Simulation summary

formula, case, method, remark, initial-state Ga 1s binding-energy shift (relative to its element's mean in the defect-free film) [eV], initial-state Ga 1s binding-energy shift (relative to the same atom without the defect) [eV]
"a-InGaZnO4 (low density, 5.24 g/cc)", "Ga atom (bonded to 4 O; 3.72 Å from the defect) at an O vacancy (charge +2; the missing O was bonded to 2 In and 2 Zn; nearest metals In at 2.4 Å, Zn at 2.4 Å, Zn at 2.5 Å, In at 2.7 Å and Ga at 3.4 Å)", r2SCAN, "not checked against measurements; a learned potential made the glass; without the cell's charged background, about 0.2 eV higher per unit of positive charge; with the core hole its sign may differ", 0.54, 0.14